Computed values

| compound | space group | theory | remark | formation energy [eV/atom] |
|---|---|---|---|---|
| SiSn | Cm | PET-OMat-S (machine-learned potential) | - | 0.14 |
| ZrTi3MoN5 (zirconium titanium molybdenum nitride) | R3m | RPBE | doubtful: it includes the strain energy of another functional's geometry | -1.38 |
| LaNi2SnGe (lanthanum nickel tin germanide) | I4mm | PBE | - | -0.59 |
| Ta4WZrC6 (tantalum tungsten zirconium carbide) | P3m1 | PBEsol | doubtful: it includes the strain energy of another functional's geometry | -0.58 |
| BaSrZr2S6 (barium strontium zirconium sulfide) | P-6m2 | optB88-vdW | - | -2.07 |
| Zr-Cd compound ZrCd2 | I4/mmm | PBE | - | -0.12 |
| Pt4Sn3Si3 (platinum tin silicide) | P-6m2 | vdW-DF-C09 | doubtful: it includes the strain energy of another functional's geometry | -0.36 |
| InAl2SbAs2 | Imm2 | SCAN | doubtful: it includes the strain energy of another functional's geometry | -0.38 |
| W3ReS5Se3 | P3m1 | LDA | doubtful: it includes the strain energy of another functional's geometry | -0.73 |
| Sr2Hg2CTe | P-6 | r2SCAN+rVV10 | doubtful: it includes the strain energy of another functional's geometry | -0.15 |
| Ti-Rh-Cu-Al compound TiRh2CuAl8 | Cmmm | r2SCAN | doubtful: it includes the strain energy of another functional's geometry | -0.39 |
| Sc2GeSb2Se7 | P-3m1 | PET-OMat-S (machine-learned potential) | doubtful: it includes the strain energy of another functional's geometry | -0.81 |